Computed values

ZrTa₄C₅ (zirconium tantalum carbide) (C2/m), Ti-on-Ta substitution (Ti_{Ta}) (site 2 of 2), 1 in 12 by r²SCAN+SOC (remark: doubtful: it includes the strain energy of another functional's geometry) -> substitution energy E_sub -0.92 eV
In₃Ga₂P₄As (Cm), Si-on-P substitution (Si_{P}) (site 2 of 4), 1 in 12 by PET-OMat-S (machine-learned potential) -> substitution energy E_sub 1.24 eV
ordered Ge₀.₇Si₀.₃ (Cm), In-on-Si substitution (In_{Si}) (site 3 of 3), 1 in 9 by PET-OMAD-S (machine-learned potential) -> substitution energy E_sub 0.55 eV
vacancy-ordered double perovskite Cs₂TeI₆, Hf-on-Te substitution (Hf_{Te}), 1 in 4 by r2SCAN -> substitution energy E_sub -4.61 eV